DFT results

MS-B86bl predicts that the (110) surface of BaScAgS2Se (space group Cmcm) (7.7 Å film) has a valence band maximum below the vacuum level of 4.43 eV. r2SCAN+rVV10 predicts that the (100) surface of SnGe2 (space group C2/m) (9.0 Å film, hydrogen-capped) has a valence band maximum below the vacuum level of 4.89 eV. GGA-PBEsol predicts that Na3BrI2(100) surface (space group Immm) (11.0 Å thick film) has a valence band maximum below the vacuum level of 5.65 eV. r²SCAN predicts that the (001) surface of BaSnS3 (space group Pnma) (14.5 Å film) has a valence band maximum below the vacuum level of 4.95 eV. GGA-PBEsol gives lanthanum(III) selenide(110) surface (space group P21/m) (11.3 Å thick film) a valence band maximum below the vacuum level of 5.51 eV. HSE gives YPdAs(11-20) surface (space group P63mc) (4.3 Å thick film) (remark: doubtful: this k-mesh is coarse for a metal) a valence band maximum below the vacuum level of 4.86 eV. HSE gives the (010) surface of Cs2In2As2O (space group C2/m) (6.5 Å film) a valence band maximum below the vacuum level of 4.16 eV. HSE12s predicts that orthorhombic zinc tin nitride(100) surface (space group Pna21) (8.8 Å thick film) has a valence band maximum below the vacuum level of 5.62 eV. HSE gives Ga5P2Sb3(100) surface (space group Imm2) (4.1 Å thick film) a valence band maximum below the vacuum level of 5.52 eV. HSE predicts that a (100) film of TlInSe (about 11 Å thick (on the ordered crystal's own axes), with Ag for the outermost Tl) has a valence band maximum below the vacuum level of 4.25 eV. r²SCAN gives gamma-TaNO(001) surface (19.2 Å thick film) a valence band maximum below the vacuum level of 6.28 eV. HSE gives disodium cyanamide(100) surface (space group C2/m) (9.5 Å thick film) a valence band maximum below the vacuum level of 4.78 eV.